Simulation summary

Task: estimate the HSE result for Si on C's site next to a vacancy of C in C (space group Fd-3m) (charge +1, spin 1/2, about C2h symmetry, nucleus: C with 3 C at 1.51 to 1.53 Å and 1 Si at 2.00 Å, 2.7 Å from the atom with the most spin, mean of 4 alike).
Answer: isotropic HFCC for ¹³C 23.6 MHz, b(¹³C) (where A∥ = a + 2b) 8.46 MHz, Voronoi spin population of the atom 0.070 electrons, PAW-sphere s spin population of the atom 0.005 electrons and net p-electron spin within the atom's projector augmented-wave sphere 0.045 electrons

Task: estimate the HSE result for a Ru dopant on a Si site (RuSi) in 4H-SiC (4H polytype, charge +1, spin 1/2, on the hexagonal site of Si, about C1 symmetry, nucleus: C with 3 Si at 1.90 to 1.91 Å and 1 Ru at 1.95 Å, 1.95 Å from the atom with the most spin, mean of 3 alike) (remark: sensitive to the k-mesh).
Answer: isotropic HFCC for ¹³C -10.8 MHz, b(¹³C) (where A∥ = a + 2b) 3.80 MHz, Voronoi spin population of the atom 0.018 electrons, PAW-sphere s spin population of the atom -0.001 electrons and net p-electron spin within the atom's projector augmented-wave sphere 0.003 electrons